r²SCAN-D4//PBE0-D3(BJ) predicts that gaseous IrI4 has an energy of the quartet relative to the doublet of 24.1 kJ/mol.